Computed values

crystal  symmetry  case  functional  remark  surface formation energy [J/m²]
NbAuSe2  P6_3/mmc  (10-10) surface plane, thickness t = 8.9 Å  vdW-DF3-opt2  doubtful: it includes the strain energy of another functional's geometry  0.92
LuAuIn  P-62m  (10-10) surface plane, thickness t = 20.0 Å  PET-OMat-S (machine-learned potential)  -  1.11
FeAs4  C2/m  (0 0 1) surface plane, thickness t = 9.3 Å  optPBE-vdW  -  1.17
CePdAl3  I4mm  (1 0 0) surface plane, thickness t = 8.5 Å  DFT-r2SCAN  -  1.49
IrGaGe2  Cmcm  (110) surface, 10.7 Å film  SevenNet-0 (machine-learned potential)  -  0.89
Ti2CAs  R-3m  (11-20) surface plane, thickness t = 6.3 Å  DFT (LDA)  doubtful: it includes the strain energy of another functional's geometry  2.30
MgHf3N  Cmcm  (1 1 0) surface plane, thickness t = 12.5 Å  HSE12s  doubtful: it includes the strain energy of another functional's geometry  2.22
Ba2SrZn2Ga2  R-3m  (11-20) surface, 9.0 Å film  DFT-PBEsol  -  0.67
WRh3  Pmmn  (1 0 0) surface plane, thickness t = 8.6 Å  r2SCAN+SOC  doubtful: it includes the strain energy of another functional's geometry  2.63
FeCo4Al5  P4/mmm  (1 1 0) surface plane, thickness t = 4.0 Å  PBEsol+SOC  -  2.42
RbTlI2  R3m  (11-20) surface, 12.3 Å film  MACE-MPA-0 (machine-learned potential)  -  0.14
CsCaSbBr6  P312  (11-20) surface, 14.7 Å film  DFT-PBEsol  -  0.15
YNpSb2  P4/mmm  (1 1 0) surface plane, thickness t = 6.1 Å  MS1  -  0.59
ZrAg2In  P4mm  (1 1 0) surface plane, thickness t = 4.5 Å  DFT-HSE06  doubtful: it includes the strain energy of another functional's geometry  1.08
Cs2AgGaCl6  Fm-3m  (1 1 0) surface plane, thickness t = 14.3 Å  PET-MAD-S 1.6 (machine-learned potential)  -  0.22
Ti3RhZn2  P4mm  (1 1 0) surface plane, thickness t = 8.8 Å  BLYP  doubtful: it includes the strain energy of another functional's geometry  1.47
AuCu3Al2  I41/amd  (001) surface, 17.2 Å film  DFT-PBEsol  -  1.84
ScRhAu2  I4/mmm  (100) surface, 9.7 Å film  SevenNet-0 (machine-learned potential)  -  1.20
PtPd5  P-6m2  (11-20) surface, 8.2 Å film  EAM (force field)  -  1.92
CoNi3  P-6m2  (11-20) surface, 3.7 Å film  DFT-r2SCAN  doubtful: it includes the strain energy of another functional's geometry  2.48
Cu3In  I4/mmm  (1 0 0) surface plane, thickness t = 5.7 Å  DFT-HSE06  doubtful: it includes the strain energy of another functional's geometry  1.15
LaRuCoB2  I-4m2  (100) surface, 9.4 Å film  BEEF-vdW  doubtful: it includes the strain energy of another functional's geometry  2.15
Ag8Cu  P-1  (001) surface, 18.3 Å film  EAM (force field)  -  1.05
Sc2RuIn  P4/mmm  (1 1 0) surface plane, thickness t = 4.6 Å  AM05  doubtful: it includes the strain energy of another functional's geometry  1.54
MgZrRhIn  F-43m  (1 1 0) surface plane, thickness t = 7.0 Å  DFT-PBEsol  -  1.50
β-SrCN2  -  (10-10) surface plane, thickness t = 4.6 Å  DFT-r2SCAN  -  1.00
In2GaP2Sb  I-4m2  (1 0 0) surface plane, thickness t = 4.2 Å  r2SCAN+rVV10  -  0.59
Nb2IrPd  P4/mmm  (110) surface, 4.0 Å film  DFT-PBEsol  -  2.64
W2B3  Imm2  (1 0 0) surface plane, thickness t = 4.5 Å  N12  doubtful: it includes the strain energy of another functional's geometry  4.05
MgNiIn  Pnma  (0 1 0) surface plane, thickness t = 4.3 Å  HSE03  doubtful: it includes the strain energy of another functional's geometry  0.88
NaMnCl3  R-3  (10-11) surface plane, thickness t = 10.8 Å  DFT-HSE06  -  0.24
ScNbGe  P4/nmm  (0 0 1) surface plane, thickness t = 14.8 Å  AM05  -  1.21